DFT results

the BiOI(001)/BaSnO₃(110) interface, coincidence cell 2 was studied in r2SCAN+rVV10 with HSE06 band edges, where its valence-band edge of BiOI above that of BaSnO₃ equals 0.759 eV and its conduction-band edge of BiOI above that of BaSnO₃ equals 0.186 eV.